Simulation summary

LAK gives Mg$_2$Ni$_3$Si Laves phase (remark: not checked against measurements) a spin-summed Fermi surface area of 19.1 Å⁻², a v$_F$ (Fermi-surface average) of 4.82 ×10⁵ m/s and a Fermi-level DOS per atom of 0.368 states/(eV atom).